Compound; Case; Functional; Length of its F-Al bond to the surface (before the kick) [Å]; Bader charge of the kicked F (before the kick) [e]; Mean Bader charge of the Al bonded to it (before the kick) [e]
aluminum (111) (clean starting surface, added fluorine coverage 4.8 nm⁻²); recoil ejection of F from the surface, momentum imparted along the outward normal to the topmost atom, F, held to the surface by 1 F-Al bond, 0.83 nm² surface cell at 0 K; DFT (r2SCAN); 1.63; -0.84; 2.51